We ran r2SCAN+rVV10 on polar orthorhombic (Pca21) Hf0.5Zr0.5O2 with Sc on 6.25% of the cation sites and H on 3.12% of the anion sites (fully relaxed, single Hf15Zr15Sc2O62H2 SQS) and found that its mean static permittivity (at fixed strain) is 22.5, its static permittivity along the long axis a (at fixed strain) is 19.7, its static permittivity along b (at fixed strain) is 23.6 and its static permittivity along the polar axis c (at fixed strain) is 24.1.
When perovskite BaTiO3 with 1 Zn for Ba in 8 formula units (stress-free, space group P4mm, pseudocubic axes a ≤ b ≤ c, single domain at 0 K and fixed strain) is calculated with r2SCAN+rVV10 with PBEsol's Born charges and ε∞ (remark: this method missed its lab check; the cell is polar, so this may be a frozen ferroelectric's response), the mean static permittivity is 128, the static permittivity along a is 183, the static permittivity along b is 183 and the static permittivity along c is 17.7.
We ran PBEsol on P42/nmc tetragonal HfO2:(Y,H), Y on 6.25% of cation sites, H on 3.12% of anion sites (fully relaxed, single Hf30Y2O62H2 SQS) (remark: the same calculation in r2SCAN+rVV10 missed its lab check; linear only in small fields) and found that its mean static permittivity (at fixed strain) is 69.9, its lowest principal static permittivity (at fixed strain) is 19.8, its middle principal static permittivity (at fixed strain) is 82.6 and its highest principal static permittivity (at fixed strain) is 107.2.
When perovskite-type SrZrO3 in which indium replaces 1 of the zirconium atoms and fluorine replaces 1 of the oxygen atoms in 8 formula units (lowest-energy configuration found, zero stress, space group P1, pseudocubic axes a ≤ b ≤ c, single-domain response at 0 K and constant strain) is calculated with PBEsol (remark: the same calculation in r2SCAN+rVV10 missed its lab check; the cell is polar, so this may be a frozen ferroelectric's response), the mean static permittivity is 31.7, the static permittivity along a is 29.4, the static permittivity along b is 29.8 and the static permittivity along c is 35.9.
We ran r²SCAN on monoclinic P21/c HfO2 with 6.25% cation-site Ba doping and 3.12% of O sites vacant for charge compensation (epitaxial constraint: polar phase (111), biaxial strain -2%, orientation of lowest energy for this phase, 1 SQS, Hf30Ba2O62) (remark: not checked against measurements; the monoclinic phase is strongly distorted) and found that its mean static permittivity (at fixed strain) is 20.5, its static permittivity normal to the film (at fixed strain, with its long axis at about 55° to the film's normal, its twofold axis at about 55° to the film's normal and the normal within its acute angle) is 19.9, its mean optical permittivity is 4.50, its lowest principal static permittivity (at fixed strain) is 15.5, its middle principal static permittivity (at fixed strain) is 20.1 and its highest principal static permittivity (at fixed strain) is 26.0.
When polar orthorhombic (Pca21) Hf0.5Zr0.5O2 with Y on 12.5% of the cation sites and F on 6.25% of the anion sites (fully relaxed, single Hf14Zr14Y4O60F4 SQS) is calculated with LDA, the mean static permittivity (at fixed strain) is 21.7, the static permittivity along the long axis a (at fixed strain) is 19.0, the static permittivity along b (at fixed strain) is 22.8 and the static permittivity along the polar axis c (at fixed strain) is 23.3.
We ran PBEsol on (Si, Sn) co-doped monoclinic HfO2 (P21/c) with 6.25% Si and 6.25% Sn on the cation sites (fully relaxed, single Hf28Si2Sn2O64 SQS) and found that its mean static permittivity (at fixed strain) is 18.5, its lowest principal static permittivity (at fixed strain) is 15.7, its middle principal static permittivity (at fixed strain) is 18.3 and its highest principal static permittivity (at fixed strain) is 21.6.
When monoclinic P21/c Hf0.75Zr0.25O2 with 3.12% cation-site Mg doping and 1.56% of O sites vacant for charge compensation (fully relaxed, single Hf23Zr8MgO63 SQS) is calculated with r²SCAN, the mean static permittivity (at fixed strain) is 17.8, the lowest principal static permittivity (at fixed strain) is 15.1, the middle principal static permittivity (at fixed strain) is 18.6 and the highest principal static permittivity (at fixed strain) is 19.9.